DFT results

At the HSE06 ΔSCF on r2SCAN geometries level, an O atom (of a hydroxyl; neighbours Zn at 1.96 Å (which has 4 O), Zn at 1.97 Å (4 O), In at 2.46 Å (5 O); H at 0.973 Å; 0.97 Å from the defect) at interstitial H (charge -1; as a hydroxyl; nearest metals Zn at 2.3 Å, Zn at 2.4 Å, Zn at 2.7 Å, In at 2.7 Å and In at 3.0 Å) in amorphous In-Zn-O with In:Zn = 2:1 (remark: a learned potential made the glass; it may ionize in a larger cell; metals trap two of the electrons, and in HSE06 such forms are almost never as stable as charge +1; without the cell's charged background, about 0.2 eV higher per unit of positive charge) shows an O 1s core-level shift (CLS) from the mean O binding energy in the pristine film of 1.83 eV.
At the LAK ΔSCF on r2SCAN geometries level, an O atom (of a hydroxyl; neighbours Zn at 2.14 Å (which has 5 O), In at 2.18 Å (5 O), In at 2.36 Å (6 O), In at 2.50 Å (6 O); H at 0.978 Å; 0.98 Å from the defect) at interstitial H (charge +1; as a hydroxyl; nearest metals In at 2.3 Å, In at 2.5 Å, In at 2.6 Å, Zn at 2.7 Å and In at 2.8 Å) in a-InGaZnO (In:Ga:Zn = 3:2:1) (remark: a learned potential made the glass; without the cell's charged background, about 0.2 eV higher per unit of positive charge) shows an O 1s core-level shift (CLS) from the mean O binding energy in the pristine film of 1.33 eV.
According to RPBE ΔSCF on r2SCAN+rVV10 geometries, an O atom (in C2CoNO3; bonded to C; O-C 1.17 Å) of reacted Co(CO)3(NO) (split into C2CoNO3 (on Ir) and CO (on Ir)) on adsorbate-free Ir (111) facet (adsorbate coverage of 0.98 per nm²) (remark: not checked against measurements; other products may be lower) has an O 1s BE shift (after adding the work function of the surface without adsorbates, reference: O attached to C in Co(CO)3(NO) vapor) of -3.54 eV.
At the r2SCAN ΔSCF level, an O atom (neighbours Ga at 1.87 Å (which has 4 O), Zn at 1.89 Å (3 O), Zn at 1.99 Å (4 O), Zn at 2.37 Å (4 O); 2.66 Å from the defect) at an O vacancy (charge +2; the missing O was bonded to 1 Ga and 2 Zn; nearest metals Zn at 2.2 Å, Zn at 2.3 Å, Ga at 2.7 Å, Ga at 3.1 Å and Zn at 3.3 Å) in amorphous Ga-Zn-O with Ga:Zn = 1:5 (remark: not checked against measurements; a learned potential made the glass; includes a lasting rearrangement of the glass; without the cell's charged background, about 0.2 eV higher per unit of positive charge) shows an O 1s core-level shift (CLS) from the mean O binding energy in the pristine film of 0.57 eV.
At the r2SCAN ΔSCF level, a hydroxyl's O at interstitial H (charge -1; with two electrons trapped on metals) in amorphous In-Zn-O with In:Zn = 5:1 (remark: a learned potential made the glass; without the cell's charged background, about 0.2 eV higher per unit of positive charge; most sites may ionize in a larger cell; some sites aren't minima in HSE06; most sites include a lasting rearrangement of the glass; most sites are probably less stable than at charge +1) shows an O 1s core-level shift (CLS) averaged over 29 sites and referenced to the mean O binding energy in the defect-free film of 1.13 eV, a minimum ΔE_B(O 1s) over 29 sites, referenced to the mean for O in the defect-free film of 0.27 eV, an E_b(O 1s, highest of 29 sites) − E_b(O 1s, defect-free film mean) of 2.01 eV, an O 1s core-level shift (CLS) from the mean O 1s binding energy of the defect-free film, averaged over the 7 sites with 2 In and 1 Zn nearest neighbours of 1.11 eV, a ΔE_B(O 1s) relative to the O average in the defect-free film (mean of the 12 sites coordinated to 3 In) of 1.36 eV and an O 1s core-level shift (CLS) from the mean O 1s binding energy of the defect-free film, averaged over the 4 sites with 1 In and 1 Zn nearest neighbours of 0.98 eV.
According to PBEsol ΔSCF on r2SCAN+rVV10 geometries, an O atom (in C2H7GaNO; bonded to H and Ga) of the adsorbed product of the step O-Ga(NMe2)2* + H2O → O-Ga(NMe2)(OH)* + HNMe2 (earlier: Ga(NMe2)3 monomer binds at O-H and loses NMe2 as HNMe2) on (0001)-oriented wurtzite-phase ZnO, surface-hydroxylated to 5.6 bridging OH groups/nm² (adsorbate coverage of 0.92 per nm²) (remark: not checked against measurements; the slab has an unscreened polarization field; the product may have lower forms) has an E_B(O 1s) − E_B(O 1s of O bonded to 2 H in gas-phase H2O) of -5.45 eV.
At the LAK ΔSCF on r2SCAN geometries level, an O atom (neighbours Ga at 1.91 Å (which has 5 O), Ga at 1.96 Å (5 O), Ga at 1.99 Å (5 O); 2.78 Å from the defect) at interstitial H (charge -1; as H on metal; nearest metals Ga at 1.5 Å, Ga at 2.5 Å, Ga at 2.8 Å, Ga at 3.0 Å and Ga at 3.2 Å) in amorphous Ga2O3 (remark: not checked against measurements; a learned potential made the glass; usually not the lowest form at this charge; includes a lasting rearrangement of the glass; without the cell's charged background, about 0.2 eV higher per unit of positive charge) shows an O 1s core-level shift (CLS) from the mean O binding energy in the pristine film of -0.93 eV.
According to r2SCAN ΔSCF on HSE06 geometries, an O atom (bonded to 2 Si at 1.66 to 1.67 Å with an angle of 166°; 5.5 Å from the defect's centre; 2.8 Å into the amorphous SiO2 from the Si/SiO2 interface at the channel's lower face) at an O vacancy (charge 0; 2.6 Å into the amorphous SiO2 from the SiO2/HfO2 interface nearest the channel's lower face) in a stack of HfO2/SiO2 bilayer on (001) silicon (remark: atoms' shifts narrowly missed their lab check; one small model of the interface) has an O 1s binding energy shift with respect to the average peak position within the amorphous SiO2 on top of the channel without the defect of 0.45 eV.
At the HSE06 ΔSCF on r2SCAN+rVV10 geometries level, an O atom (in C3H10AlN2O; bonded to C and Al; accepting 2 H bonds from N) of the adsorbed product of the step N-AlMe(OiPr)* + N2H4 → N-Al(OiPr)(NHNH2)* + CH4 (earlier: AlMe2(OiPr) monomer binds at N-H and loses Me as CH4) on AlN(10-10) with one NH2 on each surface Al atom and one H on each surface N atom (adsorbate coverage of 1.08 per nm²) (remark: not checked against measurements; the product may have lower forms) shows an O 1s CLS vs. the central O of C–O–Al in gaseous Me2AlOiPr of -1.62 eV.
At the PBEsol ΔSCF on HSE06 geometries level, an O atom (bonded to 2 Ga at 1.82 to 1.88 Å and 1 Zn at 1.94 Å; 2.8 Å from the defect's centre; 5.6 Å into the amorphous InGaZnO4 from the interface) at an O vacancy with added F (charge +1; 6.4 Å into the amorphous InGaZnO4 from the interface) in a stack of amorphous SiO2 on an amorphous InGaZnO4 substrate (remark: atoms' shifts narrowly missed their lab check; one small model of the interface) shows a change in the same atom's O 1s binding energy on introducing the defect of 0.74 eV, an initial-state contribution to the O 1s core-level shift relative to the same atom without the defect of 0.64 eV and a final-state term of ΔE_B(O 1s) relative to the same atom in the defect-free model of 0.10 eV.
According to PBEsol ΔSCF on r2SCAN geometries, an O atom (bonded to 2 Ti at 2.02 Å and 2 Zr at 2.08 to 2.80 Å; 2.3 Å from the defect's centre; 1.4 Å outside the electrode's outer plane that the polarization points away from) at interstitial F (2.1 Å into the orthorhombic Hf0.5Zr0.5O2 from the electrode's outer plane that the polarization points away from) in a stack of o-Hf0.5Zr0.5O2 layer with TiN(111) contacts on both sides and a surplus of 5.6 O atoms per nm² (remark: atoms' shifts narrowly missed their lab check; one small model of the interface; the oxide has a head-to-head domain wall) has a change in the same atom's O 1s binding energy on introducing the defect of -0.66 eV, an initial-state contribution to the O 1s core-level shift relative to the same atom without the defect of -0.60 eV and a final-state term of ΔE_B(O 1s) relative to the same atom in the defect-free model of -0.06 eV.
According to r2SCAN ΔSCF on r2SCAN+rVV10 geometries, an O atom (bonded to C and Hf, and to Al of the surface) of intact adsorbed Hf(MeCp)2Me(OMe) on OH-terminated amorphous Al2O3 (7.2 OH nm⁻²) (adsorbate coverage of 0.45 per nm²) (remark: not checked against measurements; one small patch, and a learned potential made the glass; the surface is metastable, as it has a lower form; a bond of the surface opens) has a core-level O 1s binding-energy shift (relative to O bonded to C and Hf in gaseous Hf(MeCp)2Me(OMe)) of 0.30 eV, an initial-state part of the O 1s shift (relative to O bonded to C and Hf in gaseous Hf(MeCp)2Me(OMe)) of 0.66 eV and a final-state (screening) part of the O 1s shift (relative to O bonded to C and Hf in gaseous Hf(MeCp)2Me(OMe)) of -0.36 eV.
At the PBEsol ΔSCF on r2SCAN+rVV10 geometries level, a surface O atom (bonded to 3 La, and to Si of the adsorbate; 0.7 Å above the adsorbate-free surface's top heavy atom; one of 2 alike) beside reacted Si2Cl6 (split into Cl4Si2 (on La and O) and 2 × Cl (on La)) on La2O3(0001) (hexagonal phase, clean surface) (adsorbate coverage of 0.83 per nm²) (remark: its lab check passed, but had no case like this; the substrate's O line converged slowly; other products may be lower; a little less sure, as it converged slowly) shows an E_B(O 1s) − E_B(substrate O 1s) of 2.00 eV.
At the LAK ΔSCF on r2SCAN geometries level, an O atom (neighbours In at 2.07 Å (which has 4 O), In at 2.16 Å (5 O), In at 2.20 Å (5 O), In at 2.30 Å (4 O); 2.46 Å from the defect) at an O vacancy holding two H (charge 0; as two H on metals; the missing O was bonded to 3 In; nearest metals In at 1.9 Å, In at 2.1 Å, In at 2.3 Å, In at 3.1 Å and Ga at 3.4 Å) in a-InGaZnO (In:Ga:Zn = 2:1:1) (remark: not checked against measurements; a learned potential made the glass) shows an O 1s core-level shift (CLS) from the mean O binding energy in the pristine film of 0.00 eV.
At the PBEsol ΔSCF on HSE06 geometries level, an O atom (bonded to 1 H at 0.99 Å, 1 Al at 1.75 Å and 1 In at 2.17 Å; bonded to the added H; 0.7 Å into the amorphous In3GaZn2O8 from the interface) at an O vacancy with added H (charge +3; 1.2 Å into the amorphous In3GaZn2O8 from the interface) in a stack of amorphous Al2O3 on an amorphous In3GaZn2O8 substrate (remark: atoms' shifts narrowly missed their lab check; one small model of the interface; includes a wider rearrangement of the stack; atoms move off their sites; the passivant doesn't stay bonded at the defect) shows a change in the same atom's O 1s binding energy on introducing the defect of 2.38 eV, an initial-state contribution to the O 1s core-level shift relative to the same atom without the defect of 1.77 eV and a final-state term of ΔE_B(O 1s) relative to the same atom in the defect-free model of 0.61 eV.
At the PBEsol ΔSCF on r2SCAN geometries level, Ca on Hf's site next to a vacancy of O in monoclinic HfO2 (space group P21/c) (charge 0, on the O site with 3 Hf at 2.04 to 2.14 Å, atom: O with 2 Hf at 1.97 to 2.06 Å and 1 Ca at 2.19 Å, 2.2 Å from the defect) (remark: such values missed their lab check) shows an O 1s binding energy shift with respect to the corresponding site in the pristine bulk of -0.63 eV and an O 1s binding energy minus its site-averaged value in the defect-free lattice of -0.87 eV.
According to r2SCAN ΔSCF, an O atom (neighbours Ga at 1.81 Å (which has 4 O), Zn at 1.92 Å (4 O), Zn at 1.97 Å (4 O)) in amorphous In-Ga-Zn oxide (In:Ga:Zn = 1:3:6) (defect-free, quenched sample 8) (remark: not checked against measurements; a learned potential made the glass) has an O 1s core-level shift (CLS) from the mean O binding energy in the pristine film of -0.14 eV.
At the PBEsol ΔSCF on r2SCAN+rVV10 geometries level, an O atom (in CH3O; bonded to C, and to 2 Zr of the surface) of reacted SiMe3(OMe) (split into C3H9Si (on O) and CH3O (on Zr)) on pristine (-111) facet of m-ZrO2 (adsorbate coverage of 0.75 per nm²) (remark: not checked against measurements; other products may be lower) shows a core-level O 1s binding-energy shift (relative to O bonded to C and Si in gaseous SiMe3(OMe)) of -1.55 eV.
At the HSE06 ΔSCF on r2SCAN geometries level, the antimony-silicon pair (SbGe–SiGe) in rutile GeO2 (charge +1, atom: O with 1 Si at 1.81 Å, 1 Ge at 1.96 Å and 1 Sb at 1.96 Å, 1.8 Å from the defect) (remark: such values missed their lab check) shows an O 1s core-level shift relative to the perfect crystal of 0.70 eV.
At the r2SCAN ΔSCF on HSE06 geometries level, an O atom (bonded to 1 H at 0.97 Å, 1 Si at 1.73 Å and 1 Al at 1.93 Å; bonded to the added H; 0.8 Å into the amorphous Al2O3 from the interface at the Si face (0001) of 4H-SiC) at interstitial H (charge +1; 1.2 Å into the amorphous Al2O3 from the interface at the Si face (0001) of 4H-SiC) in a stack of Al2O3 on (0001) 4H-SiC (remark: atoms' shifts narrowly missed their lab check; one small model of the interface) shows a change in the same atom's O 1s binding energy on introducing the defect of 3.70 eV.
At the HSE06 ΔSCF level, an O atom (bonded to 1 Al at 1.81 Å, 1 Ga at 1.92 Å and 2 Zn at 1.96 to 2.26 Å; 2.8 Å from the defect's centre; 0.3 Å into the amorphous Al2O3 from the interface) at an O vacancy with added N (charge -1; 0.9 Å into the amorphous InGaZn4O7 from the interface) in a stack of amorphous Al2O3 on amorphous InGaZn4O7 (remark: atoms' shifts narrowly missed their lab check; one small model of the interface) shows an oxygen 1s binding energy minus its average over the interior of the amorphous Al2O3 lacking the defect of -0.53 eV.
At the r2SCAN ΔSCF on HSE06 geometries level, an O atom (bonded to 2 Al at 1.75 to 1.85 Å and 1 Ga at 1.96 Å; 3.9 Å from the defect's centre; 1.1 Å into the amorphous Al2O3 from the interface at the Ga face (0001) of GaN) at an N vacancy (charge +3; 1.5 Å into the GaN from the interface at the Ga face (0001) of GaN) in a stack of Al2O3/GaN(0001) interface (remark: atoms' shifts narrowly missed their lab check; one small model of the interface; the glass has partly ordered; includes a wider rearrangement of the stack; atoms move off their sites) shows an oxygen 1s binding energy minus its average over the interior of the amorphous Al2O3 lacking the defect of 0.80 eV.
According to r2SCAN ΔSCF on HSE06 geometries, an O atom (bonded to 2 Si at 1.60 to 1.61 Å with an angle of 130°; 5.0 Å from the defect's centre; 1.5 Å into the amorphous SiO2 from the interface) at an O vacancy (charge 0; 5.1 Å into the amorphous SiO2 from the interface) in a stack of Si3N4 capped with SiO2 (remark: atoms' shifts narrowly missed their lab check; one small model of the interface) has an oxygen 1s binding energy minus its average over the interior of the amorphous SiO2 lacking the defect of -0.17 eV.
At the r2SCAN ΔSCF level, B on Si's site next to interstitial H in HfSiO4 (space group I41/amd) (charge 0, atom: O with 1 H at 0.97 Å, 2 Hf at 2.10 to 2.21 Å and 1 B at 2.26 Å, 1.0 Å from the defect) (remark: such values missed their lab check) shows an O 1s core-level shift relative to the perfect crystal of 0.37 eV, an initial-state contribution to the O 1s core-level shift relative to the perfect crystal of 0.17 eV and a final-state contribution to the O 1s core-level shift relative to the perfect crystal of 0.20 eV.
According to r2SCAN ΔSCF, the fluorine-vacancy pair (FO–VTi) in rutile TiO2 (space group P42/mnm) (charge -3, atom: O with 2 Ti at 1.81 to 1.82 Å, 2.0 Å from the defect) (remark: such values missed their lab check) has an O 1s core-level shift relative to the perfect crystal of -0.24 eV, an initial-state contribution to the O 1s core-level shift relative to the perfect crystal of -0.12 eV and a final-state contribution to the O 1s core-level shift relative to the perfect crystal of -0.12 eV.
According to HSE06 ΔSCF, an O atom (bonded to 1 Ga at 1.83 Å and 2 Zn at 1.91 to 1.97 Å; 4.8 Å from the defect's centre; 1.4 Å into the amorphous InGaZnO4 from the interface) at an O vacancy (charge 0; 2.4 Å into the amorphous InGaZnO4 from the interface) in a stack of amorphous HfO2 on an amorphous InGaZnO4 substrate (remark: atoms' shifts narrowly missed their lab check; one small model of the interface; includes a wider rearrangement of the stack; atoms move off their sites; not converged with the cell's size) has an oxygen 1s binding energy minus its average over the interior of the amorphous InGaZnO4 lacking the defect of -0.84 eV.
According to r2SCAN ΔSCF on r2SCAN+rVV10 geometries, an O atom (bonded to O, and to As of the surface) of intact adsorbed O2 on clean In0.5Ga0.5As(110) surface (adsorbate coverage of 0.69 per nm²) (remark: not checked against measurements; the alloy is an ordered stand-in; a bond of the surface opens; less sure, as electrons probably drifted into a level that the hole pulls down) has an E_B(O 1s) − E_B(O 1s of O bonded to 2 H in gas-phase H2O) of -3.39 eV and a final-state relaxation contribution to the O 1s chemical shift from oxygen bonded to 2 hydrogen atoms in the free H2O molecule of -5.22 eV.
At the PBEsol ΔSCF on r2SCAN+rVV10 geometries level, an O atom (in OH; bonded to H, and to 3 W of the surface) of the adsorbed product of the step H2O → OH* + H* (H2O dissociates at a bond to H) on W(110)-(2×1) with 0.5 ML of O in threefold hollow sites (adsorbate coverage of 0.88 per nm²) (remark: not checked against measurements; the product may have lower forms) shows an E_B(O 1s) + Φ(adsorbate-free surface) − E_B(O 1s of O bonded to 2 H in gas-phase H2O) of -2.19 eV.
According to LAK ΔSCF on r2SCAN geometries, an O atom (neighbours Ga at 1.85 Å (which has 4 O), Ga at 1.88 Å (5 O), Ga at 1.99 Å (5 O)) in amorphous In-Ga-Zn oxide (In:Ga:Zn = 3:1:1) (defect-free, quenched sample 7) (remark: not checked against measurements; a learned potential made the glass) has an O 1s core-level shift (CLS) from the mean O binding energy in the pristine film of 0.26 eV.
At the RPBE ΔSCF on r2SCAN+rVV10 geometries level, an O atom (in C14H20HfO; bonded to C and Hf) of reacted Hf(MeCp)2Me(OMe) (rearranged) on adsorbate-free Mo (110) facet (adsorbate coverage of 0.65 per nm²) (remark: not checked against measurements; other products may be lower) shows a core-level O 1s binding-energy shift (relative to O bonded to C and Hf in gaseous Hf(MeCp)2Me(OMe), after adding the adsorbate-free surface's work function) of -0.61 eV.
At the HSE06 ΔSCF on r2SCAN geometries level, the O atom (of those within 4 Å) whose 1s level changes most at an O vacancy (charge +2) in a-InGaZnO4 cooled at a rate of 270 × 10¹² K/s (remark: not checked against measurements; a learned potential made the glass; without the cell's charged background, about 0.2 eV higher per unit of positive charge; some sites aren't minima in HSE06; some sites include a lasting rearrangement of the glass) shows an O 1s core-level shift (CLS) averaged over 34 sites and referenced to the mean O binding energy in the defect-free film of 0.62 eV, a minimum ΔE_B(O 1s) over 34 sites, referenced to the mean for O in the defect-free film of -1.00 eV and an E_b(O 1s, highest of 34 sites) − E_b(O 1s, defect-free film mean) of 1.47 eV.
At the PBEsol ΔSCF on HSE06 geometries level, an O atom (bonded to 3 Al at 1.73 to 1.87 Å; 2.7 Å from the defect's centre; 5.7 Å into the amorphous Al2O3 from the interface) at an O vacancy (charge 0; 4.2 Å into the amorphous Al2O3 from the interface) in a stack of amorphous ZrO2 on an amorphous Al2O3 substrate (remark: atoms' shifts narrowly missed their lab check; one small model of the interface; includes this model's interface dipole) shows an oxygen 1s binding energy minus its average over the interior of the amorphous ZrO2 lacking the defect of 0.66 eV, an initial-state component of the O 1s binding-energy shift, referenced to the average peak position inside the pristine a-ZrO2 of -0.50 eV and a screening contribution to the O 1s binding-energy shift with respect to the average inside the a-ZrO2 without the defect of 1.16 eV.